With r2SCAN-D4//ωB97X-D3(BJ), we obtain for the gas-phase protolysis Co(EtCp)2 + CH3OH → Co(CH3O)(EtCp) + EtCpH (EtCpH: 1-ethylcyclopentadiene) (remark: the same calculation in ωB97M-V missed its lab check on transition metals' reaction enthalpies) an enthalpy change from reactants to products at 298 K of 130.4 kJ mol⁻¹. With PW6B95-D3(BJ)//ωB97X-D3(BJ), we obtain for the vapor-phase ligand metathesis of Al(CH3)2Cl with SiH2I2 giving Al(CH3)2I and SiH2ClI (remark: not checked against measurements) an enthalpy change from reactants to products at 298 K of 0.7 kJ mol⁻¹.